According to DD-r2SCAN, the (Sb_Si + C_Si) complex in diamond cubic Si (μ_tot(q = 0) = 1 μB, μ_tot(q = -1) = 0 μB) has a mass-weighted displacement ΔQ between the charge states (0/-1) of 1.48 amu^½ Å and a largest displacement of an atom between the charge states (0/-1) of 0.27 Å.

At the DFT (r2SCAN) level, the point defect Ti_Si in sinoite (Si2N2O) (μ_tot(q = -1) = 1 μB, μ_tot(q = -2) = 2 μB) (remark: one charge is never the lowest (negative U); the spin is unsure; one charge would lose its carrier to a band) shows a mass-weighted displacement ΔQ between the charge states (-1/-2) of 1.56 amu^½ Å and a largest displacement of an atom between the charge states (-1/-2) of 0.20 Å.

At the DFT (r2SCAN) level, the (v_O + Lu_Hf) complex in monoclinic HfO2 in P2_1/c (3-fold Hf-coordinated O site, mean distance 2.08 Å, total magnetic moment 1 μB for q = 0 and 0 μB for q = -1) shows a mass-weighted displacement ΔQ between the charge states (0/-1) of 2.92 amu^½ Å and a largest displacement of an atom between the charge states (0/-1) of 0.13 Å.

At the DD-r2SCAN level, the point defect N_O in anatase (TiO2) (μ_tot(q = +5) = 0 μB, μ_tot(q = +4) = 1 μB) (remark: it has rearranged away from the named sites; one charge is never the lowest (negative U)) shows a mass-weighted displacement ΔQ between the charge states (+5/+4) of 2.62 amu^½ Å and a largest displacement of an atom between the charge states (+5/+4) of 0.25 Å.

At the HISS level, the (v_C + P_C) complex in 4H-SiC (h and k C sites, moment 1 μB for q = +2 and 0 μB for q = +1, metastable structure for q = +2) shows a mass-weighted displacement ΔQ between the charge states (+2/+1) of 1.79 amu^½ Å and a largest displacement of an atom between the charge states (+2/+1) of 0.19 Å.

According to HISS, the (H_i + v_O) complex in HfZrO4 in Pc (O position, neighbour shell 2 Hf + 2 Zr averaging 2.19 Å, spin moment 1 μB at q = 0, 0 μB at q = -1, metastable at q = 0) (remark: one charge is never the lowest (negative U)) has a mass-weighted displacement ΔQ between the charge states (0/-1) of 2.59 amu^½ Å and a largest displacement of an atom between the charge states (0/-1) of 0.73 Å.

According to DD-r2SCAN, the (Zn_Ga + In_Ga) complex in wurtzite GaN (μ_tot(q = 0) = 1 μB, μ_tot(q = -1) = 0 μB) has a mass-weighted displacement ΔQ between the charge states (0/-1) of 1.69 amu^½ Å and a largest displacement of an atom between the charge states (0/-1) of 0.14 Å.